With r²SCAN+rVV10, we obtain for Ca3N2(11-20) in P-3m1 (t_film = 9.6 Å) a surface energy of 1.20 J/m².
Calculations on an antimony substitutional on iron (Sb_{Fe}) in L12 FePd3 (25% Sb substitution) with mBEEF yield a density of states within about 0.4 eV of the Fermi level of 0.725 states/eV per atom, a spin polarisation near the Fermi level of -43.00 %, a net spin moment of the cell of 13.49 μB and a largest spin moment on one atom of 3.550 μB.
Calculations on Zr3RuRh2(10-10) in P-3m1 (t_film = 4.0 Å) with PBEsol yield a surface energy of 2.06 J/m².
Calculations on an isolated sheet of SiAsS in P-1 (2-layer) with HLE17 yield a calculated band gap of 2.10 eV.
With PET-OMAD-S (machine-learned potential), we obtain for LaPdSb2(100) in P4/nmm (t_film = 4.5 Å) a surface energy of 0.73 J/m².
With r2SCAN, we obtain for a lead substitutional on silicon (Pb_{Si}) in Nb5Cu4Si4 in I4/m (1/12 substitution) a density of states within about 0.4 eV of the Fermi level of 0.326 states/eV per atom.
Calculations on the (001) surface of Pt2Cu in I4/mmm (16.7 Å film) with HSE06 yield a calculated band gap of 0.00 eV.
Calculations on a neutral phosphorus monovacancy (V_{P}) (site 6 of 7) in Al6BP7 in R3m (42-atom supercell, referenced to the pure elements) with r2SCAN yield a formation energy of 4.36 eV.
With r²SCAN+SOC, we obtain for Ta3Nb4Rh in P4/mmm (remark: doubtful: it includes the strain energy of another functional's geometry) a formation energy of -0.13 eV per atom.
With r2SCAN, we obtain for Cd4HgS2Te3 in Cm an electron effective mass of 0.08 electron masses.
Calculations on a neutral In vacancy (site 4 of 8) in Au5In8Sb2 in Cm (45-atom cell, from the pure elements) with r2SCAN yield a formation energy of 0.08 eV.
Calculations on AuCu3Sn2Bi2(11-20) in P3m1 (t_film = 6.4 Å) with PBEsol yield a surface energy of 0.79 J/m².